[DFT-r2SCAN] orthorhombic O₂S₃SeTe₂Zn₈ [No. 25]: cell parameter a = 3.850 Å, unit-cell parameter b = 7.731 Å, lattice parameter c = 10.62 Å, volumetric mass density = 5.173 g/cm3, avg. NN distance r_NN = 2.214 Å, ⟨d_NN⟩ for Zn = 2.134 Å
[DFT-r2SCAN] monoclinic Ge₂Si [No. 8], Sb atom occupying a Ge lattice site (Sb_Ge) (next to 2 Ge and 2 Si), 1 of 24 replaced: cell parameter a = 6.890 Å, unit-cell parameter b = 11.84 Å, lattice parameter c = 6.501 Å, average distance from the dopant site to its 4 nearest neighbors = 2.608 Å, relative change in mean atomic volume = 1.522 %
[DFT-HSE06] scheelite-type YVO4 [I41/a], Pd substituting for V, 1 in 8: cell parameter a = 5.035 Å, lattice parameter c = 11.16 Å, average distance from the dopant site to its 4 nearest neighbors = 1.881 Å, relative change in mean atomic volume = 0.317 %
[r2SCAN+D3(BJ)] NbWS4 [R3m], As substituting for S (site 3 of 8), 1 in 24: cell parameter a = 3.248 Å, lattice parameter c = 73.19 Å, average distance from the dopant site to its 3 nearest neighbors = 2.612 Å, relative change in mean atomic volume = 0.345 %
[DFT-r2SCAN] orthorhombic MoNi₃Ru₄ [No. 25]: cell parameter a = 2.698 Å, unit-cell parameter b = 8.347 Å, lattice parameter c = 4.518 Å, volumetric mass density = 11.04 g/cm3, avg. NN distance r_NN = 2.564 Å, Ru–neighbour distance averaged over the 12 closest atoms = 2.624 Å
[DFT-r2SCAN] trigonal CoSi₄ [No. 152], Sn atom occupying a Si lattice site (Sn_Si) (site 2 of 3), 1 of 24 replaced: cell parameter a = 5.746 Å, lattice parameter c = 7.298 Å, average distance from the dopant site to its 7 nearest neighbors = 2.691 Å, relative change in mean atomic volume = 2.460 %
[DFT-r2SCAN] hexagonal Co₃Ru₇ [No. 187], Ga atom occupying a Co lattice site (Ga_Co) (site 2 of 2), 11.1% Ga doping: cell parameter a = 2.675 Å, lattice parameter c = 20.85 Å, average distance from the dopant site to its 12 nearest neighbors = 2.655 Å, relative change in mean atomic volume = 0.868 %
[DFT-HSE06] monoclinic HfMgO₇Ti₂ [No. 5], Se atom occupying an O lattice site (Se_O) (site 1 of 4), 1 of 21 replaced: cell parameter a = 6.372 Å, unit-cell parameter b = 8.954 Å, lattice parameter c = 5.208 Å, average distance from the dopant site to its 3 nearest neighbors = 2.522 Å, relative change in mean atomic volume = 2.360 %